{"compound": "gaseous Cr(CO)5⁻", "system": "doublet, anion of: pentacarbonylchromium", "method": "ωB97X-D3(BJ)", "center-to-ligand d_min(Cr–C) [Å]": 1.809, "max. central atom-ligand distance d(Cr-C) [Å]": 1.874, "min ∠C-Cr-C [°]": 89, "largest C–Cr–C bond angle [°]": 170}